Simulation summary

Task: estimate the r²SCAN+rVV10 result for alpha-Ga2O3 (R-3c) (partner: Ag(111)).
Answer: work of adhesion to Ag(111) (r2SCAN+rVV10) 1.14 J/m2, W<sub>ad</sub>/W<sub>coh</sub> with Ag(111) (r²SCAN+rVV10) 0.48 and r2SCAN+rVV10 interfacial energy with Ag(111) 1.52 J/m2

Task: estimate the r²SCAN+rVV10 result for BeGeN<sub>2</sub> (P3m1, #156).
Answer: work of adhesion to Ag(111) (r2SCAN+rVV10) 1.42 J/m2, r2SCAN+rVV10 interfacial energy with Ag(111) 1.62 J/m2 and W<sub>ad</sub>/W<sub>coh</sub> with Ag(111) (r²SCAN+rVV10) 0.60

Q: What does r²SCAN+rVV10 give for Ca<sub>2</sub>SnS<sub>4</sub> (Pnma, #62) (partner: Ag(111))?
A: The work of adhesion to Ag(111) (r2SCAN+rVV10) is 0.66 J/m2.

Q: What does r²SCAN+rVV10 give for Al2Si8C9O (Pmc21)?
A: The work of adhesion to Ag(111) (r2SCAN+rVV10) is 1.15 J/m2.

Q: What does r²SCAN+rVV10 give for K2NiF4-type barium orthostannate (partner: Ag(111), face: (1 0 0))?
A: The work of adhesion to Ag(111) (r2SCAN+rVV10) is 0.76 J/m2, the W<sub>ad</sub>/W<sub>coh</sub> with Ag(111) (r²SCAN+rVV10) is 0.32 and the r2SCAN+rVV10 interfacial energy with Ag(111) is 1.59 J/m2.

Q: What does r²SCAN+rVV10 give for RuC<sub>3</sub>O<sub>3</sub>Br<sub>2</sub> (C2/m, #12)?
A: The work of adhesion to Ag(111) (r2SCAN+rVV10) is 0.23 J/m2.

Q: What does r²SCAN+rVV10 give for Sr<sub>3</sub>Cu<sub>2</sub>Al<sub>2</sub>O<sub>5</sub>S<sub>2</sub> (I4/mmm, #139) (partner: Ag(111))?
A: The work of adhesion to Ag(111) (r2SCAN+rVV10) is 0.85 J/m2, the W<sub>ad</sub>/W<sub>coh</sub> with Ag(111) (r²SCAN+rVV10) is 0.36 and the r2SCAN+rVV10 interfacial energy with Ag(111) is 1.48 J/m2.

Task: estimate the r²SCAN+rVV10 result for Zn4Sb2O9 (P-3c1) (partner: Ag(111)).
Answer: work of adhesion to Ag(111) (r2SCAN+rVV10) 1.09 J/m2